First-principles data

amorphous In2O3 (in cells of 150 atoms) by DD-RSH-CAM (Thomas-Fermi range) (remark: a learned potential made the glass; this method's gaps are too wide, to judge by measurements; larger cells give narrower gaps) -> computed band gap counting localized tail states as band states 3.13 eV
hydrogenated amorphous silicon carbonitride (SiCN:H) with 21% H by DD-PBE0 on r2SCAN+rVV10 cells (remark: the glass is a bond-switching model) -> computed tail-to-tail band gap 4.50 eV